Simulation summary

- AlBN$_{2}$ (Imm2), uniaxial [010] strain of +1.6%: PBE+D3(BJ) energy difference ΔE with respect to the unstrained lattice 0.259 meV/atom, longitudinal stress in uniaxial tension (+) or compression (−) 0.533 GPa
- MgZnO2 (R-3m), -3% biaxial strain in the (0001) plane: rev-vdW-DF2 energy difference ΔE with respect to the unstrained lattice 19.88 meV/atom, half-trace of the in-plane stress tensor (compression negative) -11.40 GPa
- In$_{3}$AsSb$_{2}$ (I4/mmm), -4.5% biaxial strain parallel to (001), zero out-of-plane strain: PBE energy difference ΔE with respect to the unstrained lattice 54.90 meV/atom, half-trace of the in-plane stress tensor (compression negative) -7.790 GPa
- Sc$_{2}$GeSiO$_{7}$ (Cm), +1.6% biaxial strain parallel to (001), zero out-of-plane strain: PBEsol energy difference ΔE with respect to the unstrained lattice 5.953 meV/atom, half-trace of the in-plane stress tensor (compression negative) 4.905 GPa
- In$_{2}$GaAl$_{2}$P$_{5}$ (Cm), -2% (001) biaxial strain: GFN1-xTB (tight binding) energy difference ΔE with respect to the unstrained lattice 6.646 meV/atom, half-trace of the in-plane stress tensor (compression negative) -2.335 GPa
- InGaN2 (Pmc21), +1.5% uniaxial strain along [010], other dimensions held: PBEsol energy difference ΔE with respect to the unstrained lattice 2.365 meV/atom, longitudinal stress in uniaxial tension (+) or compression (−) 3.988 GPa
- ZrTiN2I2 (Pmm2), -2.4% uniaxial strain along [100], other dimensions held: optB88-vdW energy difference ΔE with respect to the unstrained lattice 6.962 meV/atom, longitudinal stress in uniaxial tension (+) or compression (−) -4.095 GPa
- Ga4Al2P3As3 (P3m1), +1% uniaxial strain along [11-20]: PET-OMat-S+D3(BJ) (machine-learned potential) energy difference ΔE with respect to the unstrained lattice 0.709 meV/atom, longitudinal stress in uniaxial tension (+) or compression (−) 1.077 GPa
- LiCdPO$_{4}$ (I$\bar{4}$), +1.6% (110) biaxial strain: MACE-MPA-0 (machine-learned potential) energy difference ΔE with respect to the unstrained lattice 1.736 meV/atom, half-trace of the in-plane stress tensor (compression negative) 1.248 GPa
- ZrTi$_{3}$O$_{8}$ (P2/m), -3% (010) biaxial strain: GFN1-xTB (tight binding) energy difference ΔE with respect to the unstrained lattice 17.85 meV/atom, half-trace of the in-plane stress tensor (compression negative) -10.12 GPa
- FeOCl (P2/c), -1.5% uniaxial strain along [100], other dimensions held: LDA+U (remark: doubtful: it includes the strain energy of another functional's geometry) energy difference ΔE with respect to the unstrained lattice -7.117 meV/atom
- In$_{2}$AlAsSb$_{2}$ (Imm2), +3.6% (100) biaxial strain: PBE+D4 energy difference ΔE with respect to the unstrained lattice 22.99 meV/atom, half-trace of the in-plane stress tensor (compression negative) 3.160 GPa
- SrIrCd4 (Pmma), +1.5% biaxial strain in the (001) plane: PET-MAD-S 1.6 (machine-learned potential) energy difference ΔE with respect to the unstrained lattice 2.300 meV/atom, half-trace of the in-plane stress tensor (compression negative) 1.001 GPa
- Al$_{2}$PAs (Pmn2$_{1}$), +1.6% (001) biaxial strain: PET-OMAD-S (machine-learned potential) energy difference ΔE with respect to the unstrained lattice 5.536 meV/atom, half-trace of the in-plane stress tensor (compression negative) 2.508 GPa
- Cd$_{7}$SSe$_{2}$Te$_{4}$ (Cm), +1.6% biaxial strain parallel to (001), zero out-of-plane strain: PBE (remark: doubtful) energy difference ΔE with respect to the unstrained lattice 3.628 meV/atom
- Co4GeSi3 (R3), -2.25% biaxial strain in the (0001) plane, other dimensions held: PET-OMAD-S (machine-learned potential) energy difference ΔE with respect to the unstrained lattice 18.31 meV/atom, half-trace of the in-plane stress tensor (compression negative) -12.73 GPa
- α-LiMgP, uniaxial [110] strain of -0.5%: r²SCAN energy difference ΔE with respect to the unstrained lattice 0.159 meV/atom, longitudinal stress in uniaxial tension (+) or compression (−) -0.563 GPa
- full-Heusler CrCo$_{2}$Al, +0.5% (111) biaxial strain: MACE-MPA-0 (machine-learned potential) energy difference ΔE with respect to the unstrained lattice 0.674 meV/atom, half-trace of the in-plane stress tensor (compression negative) 1.839 GPa
- Sn$_{3}$SiO$_{8}$ (R$\bar{3}$), -1% (0001) biaxial strain: MACE-MPA-0 (machine-learned potential) energy difference ΔE with respect to the unstrained lattice 3.534 meV/atom, half-trace of the in-plane stress tensor (compression negative) -5.589 GPa
- stannite Cu$_{2}$ZnSnSe$_{4}$, +1.5% (100) biaxial strain: r²SCAN energy difference ΔE with respect to the unstrained lattice 2.221 meV/atom, half-trace of the in-plane stress tensor (compression negative) 1.028 GPa
- SrPbZr$_{2}$O$_{6}$ (Pmm2), uniaxial [010] strain of +1.5%: SevenNet-l3i5 (machine-learned potential) energy difference ΔE with respect to the unstrained lattice 1.955 meV/atom, longitudinal stress in uniaxial tension (+) or compression (−) 2.749 GPa
- cassiterite (SnO$_{2}$), uniaxial [100] strain of +1.5%: SevenNet-l3i5 (machine-learned potential) energy difference ΔE with respect to the unstrained lattice 0.966 meV/atom, longitudinal stress in uniaxial tension (+) or compression (−) 1.651 GPa
- TaVN2 (P-6m2), +2% biaxial strain in the (0001) plane: PET-OMAD-S (machine-learned potential) energy difference ΔE with respect to the unstrained lattice 15.28 meV/atom, half-trace of the in-plane stress tensor (compression negative) 12.44 GPa
- BaNi$_{2}$As$_{2}$ (C2/m), +1.6% (001) biaxial strain: PET-OMat-S (machine-learned potential) energy difference ΔE with respect to the unstrained lattice 2.999 meV/atom, half-trace of the in-plane stress tensor (compression negative) 1.528 GPa